Calculated properties

Q: What does r²SCAN+rVV10 give for GeAs4Te7 (space group P-3m1)?
A: The bulk elastic modulus is 38 GPa.

Q: What does r²SCAN+rVV10 give for Ba5GaI4 (space group I4/m)?
A: The bulk elastic modulus is 23 GPa.